the water-solvated anion C7H5O3⁻ (singlet, protonated at phenolic O; ligand, in any protonation state: salicylate) was studied in ωB97M-V/SMD//B3LYP-D4 with no outer waters, where its intrinsic atomic orbital charge on the most negative donor atom equals -0.74 e and its intrinsic atomic orbital charge on the most positive H equals 0.383 e.

Within ωB97M-V/SMD//B3LYP-D4 with no outer waters, C6H5N3 dissolved in water (singlet, protonated at ring N; ligand, in any protonation state: benzotriazole) is found to have an intrinsic atomic orbital charge on the most negative donor atom of -0.27 e and an intrinsic atomic orbital charge on the most positive H of 0.377 e.

Within ωB97M-V/SMD//B3LYP-D4 with no outer waters, C3H7NO2 dissolved in water (singlet, protonated at amine N; ligand, in any protonation state: L-alaninate) is found to have an intrinsic atomic orbital charge on the most negative donor atom of -0.76 e and an intrinsic atomic orbital charge on the most positive H of 0.387 e.

Within ωB97M-V/SMD//B3LYP-D4 with no outer waters, aqueous H4P2O7 (singlet, closed by a hydrogen bond from an acidic OH to another of its oxygens, protonated at phosphoryl O ×4; ligand, in any protonation state: pyrophosphate) is found to have an intrinsic atomic orbital charge on the most negative donor atom of -1.05 e and an intrinsic atomic orbital charge on the most positive H of 0.456 e.

Within ωB97M-V/SMD//B3LYP-D4 with no outer waters, the water-solvated anion C4H5O6⁻ (singlet, protonated at alcohol O ×2 and carboxyl O; ligand, in any protonation state: L-tartrate) is found to have an intrinsic atomic orbital charge on the most negative donor atom of -0.75 e and an intrinsic atomic orbital charge on the most positive H of 0.432 e.

C6H18N4 dissolved in water (singlet; ligand, in any protonation state: triethylenetetramine) was studied in ωB97M-V/SMD//B3LYP-D4 with no outer waters, where its intrinsic atomic orbital charge on the most negative donor atom equals -0.72 e and its intrinsic atomic orbital charge on the most positive H equals 0.290 e.

aqueous C7H6O3 (singlet, protonated at carboxyl O and phenolic O; ligand, in any protonation state: salicylate) was studied in ωB97M-V/SMD//B3LYP-D4 with no outer waters, where its intrinsic atomic orbital charge on the most negative donor atom equals -0.59 e and its intrinsic atomic orbital charge on the most positive H equals 0.435 e.

Within ωB97M-V/SMD//B3LYP-D4 with no outer waters, aqueous C10H18N2O8²⁺ (singlet, protonated at amine N ×2 and carboxyl O ×4; ligand, in any protonation state: ethylenediaminetetraacetate) is found to have an intrinsic atomic orbital charge on the most negative donor atom of -0.57 e and an intrinsic atomic orbital charge on the most positive H of 0.444 e.